free-standing (112) slab of tetragonal (P42/nmc) Hf0.5Zr0.5O2 with 8 cation layers, cations ordered in alternating Hf and Zr planes, 5 H2O added to each face of the 37 Å² surface cell, Miller indices for a 3.6 × 3.6 × 5.2 Å cell by LDA on r2SCAN+rVV10 geometries (remark: the same calculation in r2SCAN+rVV10 missed its lab check; it may have no barrier to the lower form; rough, as the bare film leaves this phase; only metastable) => E_ads per H2O on the clean slab (negative if exothermic) -1.410 eV
polar o-phase (Pca21) ZrO2 (011) film with 8 layers of metal ions and vacuum on both sides, polar axis along c, under -1.5% biaxial strain, 1 OH⁻ adsorbed on the positive surface and 1 H⁺ on the negative surface per 37 Å² cell by HSE06 on r2SCAN+rVV10 geometries (remark: not checked against measurements; the bare film is only metastable) => formation energy per pair of surface charges from the clean film and H2O (negative when energetically favoured) -3.169 eV